Computed values

orthorhombic gallium aluminum arsenide Ga₃AlAs₄ [Amm2], under 4 GPa pressure by GW (G0W0 from PBE) => calculated minimum direct band gap 1.562 eV; vs expt.: Ga0.75Al0.25As (alloy, F-43m): band gap = 1.81 eV (film, 300 K, direct, reflectivity)